Formula, Space group, System, Method, Remark, Result, measured
layered LiNbO₂, -, under biaxial strain of +2% in the (0001) plane, MACE-MPA-0 (machine-learned potential), without LO-TO splitting, top optical phonon 511 cm-1, -
In2TeS, R-3m, at 2 GPa, GGA-PBEsol, -, change in volume -3.194 %, -
CdFeO₂ (cadmium iron oxide), #47, -, rSCAN, -, net moment 0.00 μB/atom, -
hexagonal Gd₂O₃, #164, -, GGA-PBEsol, -, lattice constant a 3.705 Å; lattice constant c 5.834 Å; density 8.677 g/cm³; mean distance to the nearest neighbour 2.299 Å; shortest distance from O to its first shell of neighbours 2.229 Å; longest distance from O to its first shell of neighbours 2.580 Å, Gd2O3 (phase not stated): density 7.41 g/cm³ (theoretical (fully dense))
GeSi₃O₈, #71, shear strain of +4.5% between the [010] and [100] directions, PET-OMat-S (machine-learned potential), without LO-TO splitting, top optical phonon 879 cm-1, -
VMo₃P₄ (vanadium molybdenum phosphide), #25, +3% [001] uniaxial strain, LAK, -, density of states within about 0.2 eV of the Fermi level 0.532 states/eV per atom, -
Ti₃V₃C₂N₄, #12, -, r²SCAN, -, calculated band gap 0.00 eV, -
VSn₂S₃Se₃, #156, -, GGA-PBEsol, -, density of states within about 0.2 eV of the Fermi level 0.249 states/eV per atom; spin polarisation near the Fermi level 70.40 %; largest spin moment on one atom 1.215 μB, -
Mg₂ZnO₃ (magnesium zinc oxide), #164, under biaxial strain of +1.2% in the (0001) plane, r²SCAN, -, "hole mass (harmonic mean over directions) 1.121 m_e; energy relative to the unstrained cell 3.001 meV/atom; mean in-plane stress, positive in tension 4.526 GPa", -
InHF2, P4/mmm, -2.4% biaxial strain in the (001) plane, PBEsol+D3(BJ), -, volume 15.4 Å³/atom, -
NbO₂ (niobium oxide), #61, under biaxial strain of -2% in the (001) plane, MACE-MPA-0 (machine-learned potential), -, "energy relative to the unstrained cell 8.911 meV/atom; mean in-plane stress, positive in tension -6.178 GPa", -
VTa₂NbO₈ (vanadium tantalum niobium oxide), #47, -, DFT-LDA, -, density of states within about 0.4 eV of the Fermi level 0.511 states/eV per atom; spin polarisation near the Fermi level 37.42 %; largest spin moment on one atom 1.733 μB, -